Simulation summary

TaWN (P3m1), (112̄0) slab, 7.6 Å thick film by TM → electron work function 3.98 eV
Ti₆CuTe₂ (P6̄2m), (101̄0) slab, 18.3 Å thick film by r2SCAN → electron work function 3.72 eV
ZrTi₂Te₆ (P3̄1m), 2D sheet, 1 ML by r2SCAN+rVV10 (remark: doubtful) → electron work function 4.94 eV
W₂Ga₂Al₇ (C2/m), (010) slab, 4.1 Å thick film by rMS-RPBEl → electron work function 3.87 eV
HfNbAu (P4/nmm), (100) surface, 8.5 Å film by PBEsol → electron work function 3.87 eV
Ta₄Mo, (001) thin film, approximately 8 Å thick, {100} in cubic notation, with niobium replacing the outermost tantalum by rVV10 → electron work function 4.29 eV
Bi₂Sb₂Se₃Te₃, substitutional I on the Se site (3-fold site) in a sheet, 1 in every 6 substituted by PBEsol (remark: doubtful) → electron work function 4.33 eV
Ba3In2Bi4, (010) film, about 7 Å thick (on the ordered crystal's own axes), with Tl for the outermost In by HSE12s (remark: doubtful: this k-mesh is coarse for a metal) → electron work function 3.37 eV
Au₂Cu₃InSn₆ (R3̄), (112̄0) slab, 7.5 Å thick film by HSE06 → electron work function 4.37 eV
V7W6 (R-3m), (10-11) surface, 12.6 Å film by r2SCAN → electron work function 4.28 eV
β-Nb2C (P-31m), (10-10) surface, 20.2 Å film by vdW-DF3-opt1 → electron work function 3.87 eV
Co₃Pt (I4/mmm), (100) slab, 3.6 Å thick film by HSEsol (remark: doubtful: the cells may be in different spin or electronic states, so their differences needn't come from the stated change) → electron work function 4.70 eV
Fe₃Al₂ (Fdd2), (010) slab, 12.3 Å thick film by r2SCAN (remark: doubtful: a label or description may not fit the structure that was computed) → electron work function 4.36 eV
Co₃Pt₄Ni (I4/mmm), (100) slab, 9.4 Å thick film by HISS → electron work function 4.69 eV
ScNb₂B₄ (Immm), (010) slab, 8.4 Å thick film by optB88-vdW → electron work function 4.44 eV
CoAgAl₂ (I4̄m2), (100) slab, 11.0 Å thick film by vdW-DF-cx → electron work function 4.13 eV
CaMgLa₂ (P4/mmm), (110) slab, 11.3 Å thick film by WC → electron work function 2.18 eV
Ra2SrPtO6 (Fm-3m), (110) surface, 6.1 Å film by PBEsol → electron work function 3.94 eV
BaMn₂Ge₂ (I4/mmm), (101) slab, 7.7 Å thick film by r2SCAN → electron work function 3.51 eV
U₂SbN₂ (I4/mmm), (100) slab, 7.6 Å thick film by PBEsol+D3(BJ)-ATM → electron work function 3.60 eV
ZrCoNiZn (F4̄3m), (110) slab, 6.3 Å thick film by r2SCAN+rVV10 → electron work function 4.23 eV
ZrIrNiAl (F4̄3m), (110) slab, 6.6 Å thick film by r2SCAN → electron work function 4.09 eV
Mg₂YNi (Cmcm), (001) slab, 12.3 Å thick film by r2SCAN → electron work function 3.25 eV
strontium digermanide (R3̄m), (112̄0) slab, 4.1 Å thick film by PBEsol+D3(BJ) → electron work function 2.92 eV